Task: estimate the DFT (r2SCAN) result for a Zn atom (bonded to 3 O; to 4 O without the defect; 3.02 Å from the defect) at an O vacancy (charge +2; the missing O was bonded to 1 In, 1 Ga and 2 Zn; nearest metals In at 2.4 Å, Zn at 2.4 Å, Ga at 2.6 Å, Zn at 3.0 Å and Zn at 3.2 Å) in amorphous InGaZnO₄ generated with a cooling rate of 270 K/ps (remark: such values missed their lab check; a learned potential made the glass).
Answer: quadrupole coupling C_Q of ⁶⁷Zn 51.9 MHz and field-gradient asymmetry η 0.52